Q: What does HSE06 give for Pb3Nb2O8 (R-3m, no. 166)?
A: The mass per unit volume is 7.323 g/cc, the average distance from each atom to its closest neighbor is 1.983 Å, the length of lattice vector a is 6.058 Å, the unit cell dimension c is 20.02 Å and the average bond length from Pb to its 4 closest atoms is 2.524 Å.

Task: estimate the PBEsol result for the CaNiSi3 (100) surface (I4mm, no. 107) (thickness t = 4.0 Å).
Answer: surface formation energy 1.2 J/m²

Task: estimate the PET-MAD-S 1.6 (machine-learned potential) result for MgRuAs (P-62m, no. 189).
Answer: single-crystal elastic constant C44 66.56 GPa, ν (Hill average) 0.255, v_L (polycrystal) 5.642 km s⁻¹, S-wave velocity of the polycrystalline material 3.238 km s⁻¹ and θ_D from the mean sound velocity 428.6 K

Task: estimate the r2SCAN result for BaIrPtO6 (P312).
Answer: maximum local spin moment 1.154 Bohr magnetons

Q: What does HSE06 give for Bi substituting for Si in Mg2Pd3Si (R-3m) (1 in 4)?
A: The ΔE_sub is 1.4 eV.

Task: estimate the HSE06 result for a thin film exposing the (100) face of HfTi2Al2 (about 7 Å thick, orientation given in the ordered crystal's axes, with magnesium in place of the outermost aluminum) (remark: doubtful).
Answer: magnetic moment per atom 0.3 μ_B/atom

Q: What does r2SCAN+SOC give for the (110) surface of Ir3ZnGa2 (P4/mmm) (6.4 Å film)?
A: The E_vac − E_F is 5.1 eV.

Task: estimate the PBEsol result for Ta2MoRh9 (P4/mmm).
Answer: density of states within about 0.4 eV of the Fermi energy 0.626 states/eV per atom

Task: estimate the PBEsol result for the UCuGe (11-20) surface (P-6m2, no. 187) (thickness t = 10.2 Å).
Answer: computed bandgap 0.0 eV

Q: What does r2SCAN+rVV10 give for the Sr2NiCu (10-10) surface (P6_3/mmc, no. 194) (thickness t = 10.8 Å)?
A: The E_vac − E_F is 3.0 eV.

Task: estimate the optPBE-vdW result for Sn4GeSi9 (Cm, no. 8).
Answer: density of states within about 0.4 eV of the Fermi energy 0.181 states/eV per atom

Task: estimate the PBEsol+DMFT result for Os incorporated on the Ru sublattice (Os(Ru)) in RuSn2 (I4/mcm, no. 140) (Os doping level: 25%).
Answer: largest paramagnetic-state d-shell local moment at long times 0.154 Bohr magnetons and max. instantaneous d moment 1.456 Bohr magnetons

Q: What does revTPSS give for a neutral N-on-C antisite (N(C)) in Nb3CN2 (Cmc2_1, no. 36) (24-atom host supercell, chemical potentials taken from the elemental phases) (remark: doubtful: it includes the strain energy of another functional's geometry)?
A: The formation energy E_f is -1.2 eV.

Q: What does HISS give for the (100) surface of Ti4Fe (I4/m) (3.5 Å film) (remark: doubtful: it includes the strain energy of another functional's geometry)?
A: The surface formation energy is 2.6 J/m².

Task: estimate the HSE06 result for the NdCrO4 (110) surface (I4_1/amd, no. 141) (thickness t = 5.1 Å).
Answer: magnetic moment per atom 0.7 μ_B/atom

Task: estimate the LDA result for Pt2Ag (P-3m1).
Answer: density of states within about 0.2 eV of the Fermi energy 1.042 states/eV per atom and average Fermi velocity 4.413 10⁵ m/s